First-principles data

Formula; Symmetry; Method; Remark; Energy of mixing from Zr2C and Ta2C in the P-3m1 structure [meV/atom]
ZrTaC; P2/m; RPA@r2SCAN; -; 43.67
Zr7TaC4; P3m1; r2SCAN+SOC; doubtful: it includes the strain energy of another functional's geometry; 24.97